Simulation summary

gas-phase DEA pathway of SnH2(NH2)2 with SnH2(NH2)⁻ as the ionic fragment and NH2 as the neutral fragment; B2GP-PLYP-D3(BJ)//ωB97X-D3(BJ) (remark: not checked against measurements); thermochemical threshold energy at 0 K: 1.36 eV
gas-phase dissociative ionization e⁻ + SiF4(NHMe2) → SiF3(NHMe2)⁺ + F + 2 e⁻; r²SCAN-D4//ωB97X-D3(BJ) (remark: not checked against measurements); thermochemical threshold energy at 0 K: 11.83 eV
the gas-phase dissociative electron attachment e⁻ + FCN → CN⁻ + F, parent molecule: cyanogen fluoride; ωB97M-V//ωB97X-D3(BJ) (remark: not checked against measurements); thermochemical threshold energy at 0 K: 1.33 eV
reaction SiH2F2(g) + e⁻ → SiH2F(g) + F⁻(g); B2GP-PLYP-D3(BJ)//ωB97X-D3(BJ) (remark: not checked against measurements); thermochemical threshold energy at 0 K: 3.41 eV
reaction CFClI(g) + e⁻ → CFCl⁺(g) + I⁻(g) + e⁻; CCSD(T)//ωB97X-D3(BJ) (remark: not checked against measurements); thermochemical threshold energy at 0 K: 8.37 eV
the gas-phase ion-pair formation e⁻ + TeF6 → TeF5⁺ + F⁻ + e⁻; PBE0-D3(BJ)//ωB97X-D3(BJ) (remark: not checked against measurements); thermochemical threshold energy at 0 K: 11.58 eV
the gas-phase dissociative ionization e⁻ + SeH(vinyl) → Se(vinyl) + H⁺ + 2 e⁻; PBE0-D3(BJ)//ωB97X-D3(BJ) (remark: not checked against measurements); thermochemical threshold energy at 0 K: 16.64 eV
reaction AsH(NH2)(g) + e⁻ → As(NH2)⁺(g) + H⁻(g) + e⁻; ωB97M-V//ωB97X-D3(BJ) (remark: not checked against measurements); thermochemical threshold energy at 0 K: 9.57 eV
gas-phase ion-pair formation e⁻ + Ge2 → Ge⁺ + Ge⁻ + e⁻, parent molecule: digermanium; B2GP-PLYP-D3(BJ)//ωB97X-D3(BJ) (remark: not checked against measurements); thermochemical threshold energy at 0 K: 9.37 eV
the gas-phase ion-pair formation e⁻ + TaH2Cl2 → TaH2Cl⁺ + Cl⁻ + e⁻; B2GP-PLYP-D3(BJ)//ωB97X-D3(BJ) (remark: not checked against measurements); thermochemical threshold energy at 0 K: 9.27 eV
Cl-loss channel forming In(NH2)2⁻ in DEA to gaseous InCl(NH2)2; ωB97M-V//ωB97X-D3(BJ) (remark: not checked against measurements); thermochemical threshold energy at 0 K: 2.28 eV
gas-phase DEA pathway of SnCl(NH2)2 with SnCl(NH2)⁻ as the ionic fragment and NH2 as the neutral fragment; PBE0-D3(BJ)//ωB97X-D3(BJ) (remark: not checked against measurements); thermochemical threshold energy at 0 K: 0.34 eV
the gas-phase dissociative ionization e⁻ + c-C4H2F4 → C4H2F3 (SMILES F[C]1C=CC1(F)F) + F⁺ + 2 e⁻, parent molecule: 3,3,4,4-tetrafluorocyclobutene; ωB97M-V//ωB97X-D3(BJ); thermochemical threshold energy at 0 K: 22.35 eV
gas-phase dissociative ionization e⁻ + SnMe2(SiH3) → SnMe2 + SiH3⁺ + 2 e⁻; r²SCAN-D4//ωB97X-D3(BJ) (remark: not checked against measurements); thermochemical threshold energy at 0 K: 9.99 eV
gas-phase dissociative ionization e⁻ + RhCp(CO)(PH3) → RhCp(CO) + PH3⁺ + 2 e⁻; r²SCAN-D4//ωB97X-D3(BJ) (remark: not checked against measurements; a ground state's spin is unsure); thermochemical threshold energy at 0 K: 11.82 eV
gas-phase dissociative electron attachment e⁻ + BMeBr2 → BMeBr⁻ + Br; r²SCAN-D4//ωB97X-D3(BJ) (remark: not checked against measurements); thermochemical threshold energy at 0 K: 3.74 eV